Calculated properties

The double Shockley stacking fault (6,2) on (0001) in SiC (P63mc) (4H polytype, Zhdanov numbers counted towards the Si face, under 3% compressive strain along the plane's normal, counting the work against that constant stress) was studied in LDA on r²SCAN geometries, where its electron potential-energy step across the fault, towards the cation face equals -0.349 eV.